DFT results

SrTh4V6O24 (C2) by r²SCAN+U => enthalpy of formation -3.12 eV/atom
ZnIn2SnP4 (P-42m) by r²SCAN+rVV10 => enthalpy of formation -0.30 eV/atom
ordered Sr0.5Ca0.5PbO3 (R3) by HSE06 => enthalpy of formation -1.72 eV/atom
MoO3 (P-1) by r²SCANh => enthalpy of formation -2.03 eV/atom [observed: MoO3 (molybdite, Pnma): formation enthalpy = -745.2 kJ/mol (298 K)]
Os2GeSi2 (Pbcn) by r2SCAN => enthalpy of formation -0.33 eV/atom
Cs2Cd3Se3S (C2), nonmagnetic calculation by r2SCAN => enthalpy of formation -1.06 eV/atom
2H-BaCoO3 by r2SCAN => enthalpy of formation -2.05 eV/atom
Ra2FeWO6 (I4/mmm) by r²SCAN+U => enthalpy of formation -2.59 eV/atom
ordered NaMg0.5Cd1.5AlTe4 (P-4) by HSE06 => enthalpy of formation -0.75 eV/atom
Ca4HfN4 (P-1) by r2SCAN => enthalpy of formation -1.35 eV/atom
orthorhombic LaTiO3 (Pnma) by r2SCAN => enthalpy of formation -3.50 eV/atom
BaAu2Ge2 (I4/mmm) by r2SCAN => enthalpy of formation -0.52 eV/atom
TlAlF6 (Fm-3m) by r2SCAN => enthalpy of formation -2.88 eV/atom
Mg5Hg2Ga (I4/mcm) by r2SCAN => enthalpy of formation -0.20 eV/atom
MnCo2Ga3 (P4/mmm) by r2SCAN => enthalpy of formation -0.17 eV/atom
ZrNbBeB3 (P3m1) by r2SCAN => enthalpy of formation -0.83 eV/atom
Cu24OTe16 (Pmm2) by r2SCAN => enthalpy of formation -0.03 eV/atom
γ-In2Se3 by r²SCAN+rVV10 => enthalpy of formation -0.67 eV/atom [observed: In2Se3 (phase not stated): formation enthalpy = -0.711 eV/atom (298 K)]
ordered W0.5Mo0.5S2 (Pmma) by r²SCAN+D4 => enthalpy of formation -0.96 eV/atom
rock-salt InP by r2SCAN => enthalpy of formation -0.10 eV/atom [observed: InP (F-43m): formation enthalpy = -88.7 kJ/mol (298 K)]
TaF3 (Immm) by r²SCAN+rVV10 => enthalpy of formation -2.85 eV/atom
VTcN4H4 (Pm) by r²SCAN+rVV10 => enthalpy of formation -0.40 eV/atom
LiCuO2 (P2_1/c) by r²SCAN+U+rVV10 => enthalpy of formation -1.26 eV/atom
Cs2BiSb (P212121) by r²SCAN+rVV10 => enthalpy of formation -0.57 eV/atom
antiferroelectric Pb2MgWO6 by r2SCAN => enthalpy of formation -2.10 eV/atom
WSb2O6 (Pc) by HSE06 => enthalpy of formation -1.66 eV/atom
Sc18O4N13H (P4/mmm) by r2SCAN => enthalpy of formation -2.36 eV/atom
MgSiN2 (Pmc2_1) by r2SCAN => enthalpy of formation -1.30 eV/atom
Mg2ReC2 (Pnma) by r2SCAN => enthalpy of formation 0.21 eV/atom
YInO2 (R3m) by r2SCAN => enthalpy of formation -2.51 eV/atom
marcasite-type OsP2 by r2SCAN => enthalpy of formation -0.61 eV/atom [observed: formation enthalpy = -31.5 kcal/mol (298 K)]
Pd2Cu11Zn7 (Pmmm) by r2SCAN => enthalpy of formation -0.16 eV/atom